Task: estimate the MACE-MPA-0 (machine-learned potential) result for a two-dimensional structure of TiVCr2O4Cl4.
Answer: E_mix (reference: VCrO2Cl2 and TiCrO2Cl2 sheets of the same type) -36.87 meV atom⁻¹